DFT results

monoclinic hafnium oxide (P21/c), F_O–Ti_Hf complex, 3-coordinate O site, mean O–Hf bond length 2.08 Å, spin-only moments 1 μB (charge 0) and 2 μB (charge -1) by HISS (remark: the host also self-traps holes; such values missed their lab check) => emission linewidth at 0 K for hole capture by the -1 charge state 0.61 eV
α-alumina (R-3c), Au_Al center, μ_tot(q = +2) = 0 μB, μ_tot(q = +1) = 1 μB by DD-r2SCAN (remark: such values missed their lab check) => emission linewidth at 0 K for electron capture by the +2 charge state 0.82 eV, emission linewidth at 0 K for hole capture by the +1 charge state 0.72 eV
aluminum nitride, W_Al center, μ_tot(q = +2) = 1 μB, μ_tot(q = +1) = 2 μB by HISS (remark: such values missed their lab check) => emission linewidth at 0 K for electron capture by the +2 charge state 0.54 eV, emission linewidth at 0 K for hole capture by the +1 charge state 0.53 eV
beta-Ga2O3 (C2/m), Be on Ga's site next to a vacancy of O, on the Ga site with 6 O neighbours at a mean 2.00 Å and the O site with 3 Ga neighbours at a mean 1.87 Å, net spin 1 μB at charge 0 and 0 μB at charge -1, in a metastable form at charge 0 by DD-r2SCAN (remark: one charge is never the lowest (negative U); such values missed their lab check) => emission linewidth at 0 K for electron capture by the 0 charge state 0.56 eV